B3LYP-D4/C-PCM predicts that the intermediate in the aqueous cleavage of the Cd-Te bond of Cd(OH)(H2O)2-TeH (a cluster model of CdTe) by HCl (3 further explicit waters, etchant at 1 mol/L, its parts already together, a path on which the metal first binds the new group; at this point: with the bond whole and a new group other than water on the metal) has a r(Cd–Te_leaving) of 2.743 Å, an internuclear separation R(Cd–Cl) of the new bond of 2.501 Å and an angle between the newly formed bond and the leaving-group bond of 136 degrees. B3LYP-D4/C-PCM gives the intermediate species in Cd–Te bond rupture via HBr attack on Cd(OH)(H₂O)₂-TeH (a molecular model of CdTe) in aqueous medium (3 further explicit waters, etchant at 1 mol/L, its parts already together, a path on which the metal first binds the new group; at this point: with the bond whole and a new group other than water on the metal) a r(Cd–Te_leaving) of 2.747 Å, an internuclear separation R(Cd–Br) of the new bond of 2.631 Å and an angle between the newly formed bond and the leaving-group bond of 136 degrees.